{"compound": "the reaction SiICH3* → CH3* + SiI* on Si-terminated TiSi(210) (axes b < c < a)", "method": "optB88-vdW//rev-vdW-DF2", "remark": "not checked against measurements", "reaction energy for separately adsorbed reactants and products [eV]": 0.70}
{"compound": "cubic diamond (C)", "system": "Pd_C center, with the pure elements as reservoirs", "method": "rev-vdW-DF2 with HSE06 band edges", "remark": "not converged with the cell's size; not checked against measurements", "E_form (EF at midgap) [eV]": 11.99, "favoured charge state with the Fermi energy at the middle of the band gap [e]": 0.00}
{"compound": "cerium-doped ZrO2 in the polar Pca2_1 phase, Ce on 6.25% of cation sites", "system": "(111) film at +1% biaxial strain, one quasi-random Zr30Ce2O64 cell", "method": "r2SCAN", "remark": "not checked against measurements", "lattice parameter a [Å]": 5.327, "lattice constant b [Å]": 5.122, "c [Å]": 5.143}
{"compound": "Nb", "space_group": "Im-3m", "system": "free-standing 0.23 nm thick (110) film, 1 atomic layer", "method": "PBEsol on rescaled r2SCAN geometries", "N(EF) [states/(eV atom)]": 1.75}
{"compound": "gas-phase dissociative ionization e⁻ + Rh(Me-amd)(CO)2 → Rh(Me-amd)(CO) + CO⁺ + 2 e⁻", "system": "Me-amd: N,N'-dimethylacetamidinato", "method": "r2SCAN-D4//ωB97X-D3(BJ)", "remark": "not checked against measurements", "0 K thermochemical threshold energy [eV]": 16.31}
{"compound": "surface-hydroxylated m-ZrO2(-111) (4.5 OH_br/nm²)", "system": "surface O atom (bonded to 3 Zr, and to Hf of the adsorbate; 0.9 Å below the adsorbate-free surface's top heavy atom) beside the adsorbed product of the step O-H* + Hf(NEtMe)4 → O-Hf(NEtMe)3* + HNEtMe, coverage 0.75 per nm²", "method": "r2SCAN ΔSCF on r2SCAN+rVV10 geometries", "remark": "its lab check passed, but had no case like this; the product may have lower forms", "oxygen 1s ionisation energy referred to the adsorbate-free surface's vacuum level after calibration against a single measured line [eV]": 534.58, "O 1s CLS relative to the substrate component [eV]": -0.08, "initial-state component of the O 1s binding energy shift with respect to the substrate line [eV]": -0.04, "final-state (screening) contribution to the O 1s binding energy shift from the substrate line [eV]": -0.04}
{"compound": "diamond-cubic Ge", "space_group": "#227", "system": "In_Ge center", "method": "r2SCAN with HSE06 band edges", "remark": "this method missed its lab check", "upper limit of the stable charge-state range [e]": 0.00, "lowest stable net charge [e]": -1}
{"compound": "face-centered cubic Al", "system": "P_Al center", "method": "RPBE", "remark": "the same calculation in PBEsol missed its lab check", "Ω_rel [Å3]": -2.3, "strain derivative of the formation energy under tensile biaxial strain in the (111) plane [meV/%]": 12, "strain derivative of the defect formation energy under uniaxial tension along [100] [meV/%]": 3}